Computed values

We ran rev-vdW-DF2 on rhombohedral S [R-3] ((0001) in-plane biaxial strain of +0.75%) and found that its electron band mass is 0.77 mₑ.
When CrCsSb<sub>2</sub>S<sub>7</sub> [C2] is calculated with OFR2, the hole effective mass (harmonic mean over directions) is 3.898 mₑ and the maximum local spin moment is 2.874 μ_B.
When RhLa<sub>2</sub>CaO<sub>6</sub> [R-3] (ε<sub>biax</sub> = -2.25% in the (0001) plane, all other strains zero) is calculated with HSE, the maximum local spin moment is 0.735 μ_B.
We ran GFN1-xTB (tight binding) on B<sub>2</sub>PAs [I-42d] (-0.8% uniaxial deformation along [001]) and found that its electron band mass is 0.39 mₑ.
When La<sub>2</sub>Si<sub>2</sub>O<sub>7</sub> [C2/m] is calculated with GGA-PBEsol, the theoretical density is 4.628 g cm⁻³, the mean distance to the closest neighbouring atom is 1.775 angstrom, the unit cell dimension a is 7.234 angstrom, the lattice constant b is 9.453 angstrom, the lattice parameter c is 4.767 angstrom and the angle between the a and c axes of the conventional cell is 100.9 degrees. In the lab, La2Si2O7 (monoclinic, P21/c) shows a density of 4.85 g/cm³.
We ran HSE06+D3(BJ) on ZrSHCl [R3m] and found that its calculated minimum vertical band gap is 3.162 eV and its hole effective mass (harmonic mean over directions) is 0.834 mₑ.
We ran MACE-MPA-0 (machine-learned potential) on CaSc2Pt3 [P4/mmm] (-3% uniaxial strain along [001]) and found that its atomic volume is 19.0 Å³/atom.
When NiCo<sub>6</sub>Ti<sub>5</sub> [Immm] (at 1.5 gigapascals) is calculated with r²SCAN, the atomic volume is 12.2 Å³/atom.
We ran HSE on Ta<sub>3</sub>NaRb<sub>2</sub>O<sub>9</sub> [P-3m1] (same cell size and shape as K<sub>2</sub>NaTa<sub>3</sub>O<sub>9</sub>) and found that its calculated minimum vertical band gap is 3.767 eV.
When GaIn<sub>5</sub>NAs<sub>5</sub> [Cm] (at 4 gigapascals) is calculated with TM, the calculated energy gap is 0.00 eV.
We ran SCAN on Al<sub>2</sub>Ru [Fm-3m] and found that its atomic volume is 16.2 Å³/atom.
We ran GGA-PBEsol on PbGeAs<sub>2</sub> [P-4m2] (remark: doubtful: the cell is unstable against strain in DFT) and found that its C11 is 50.18 GPa, its C12 is 25.50 GPa, its C13 is 46.95 GPa, its C33 is 90.62 GPa and its C44 is -35.01 GPa.